{"formula": "Al1 Ga1 In2 P4", "sg": "I4̄", "xc": "DFT (PBEsol)", "mean electronic relative permittivity": 10.24, "long-wavelength refractive index (mean over directions)": 3.200}
{"formula": "boron monophosphide (BP)", "sg": "P6₃/mmc", "xc": "RPA@r²SCAN", "energy of formation [eV per atom]": 0.84, "experiment": "BP (phase not stated): formation enthalpy -27.6 kcal/mol (298 K, crystalline, fluorine bomb calorimetry)"}
{"formula": "N4 Ta2 Ti1 Zr1", "sg": "P3m1", "xc": "DFT (r2SCAN)", "theoretical band gap [eV]": 0.00}
{"formula": "La1 O12 Ta2 Y4", "sg": "Cm", "xc": "WC", "remark": "doubtful: a missing or small moment may come from starting with too little spin, or none", "density of states within about 0.4 eV of the Fermi level [states/eV per atom]": 0.082}
{"formula": "Hg2 Pb1 Se5 Zn2", "sg": "I4̄m2", "xc": "HSEsol", "mean electron mass [electron masses]": 0.15}
{"formula": "B1 Co2 Ga2 La1", "sg": "P4/mmm", "xc": "hybrid DFT (HSE06)", "remark": "without LO-TO splitting", "top optical phonon [cm⁻¹]": 507}
{"formula": "Zr2TiPd2In3", "sg": "Amm2", "xc": "DFT (PBEsol)", "net moment [μB per atom]": 0.03}
{"formula": "Ag2 Au1 Zn1", "sg": "P4/mmm", "xc": "optB88-vdW", "density of states within about 0.2 eV of the Fermi level [states/eV per atom]": 0.291, "mean Fermi velocity [10⁵ m/s]": 10.87}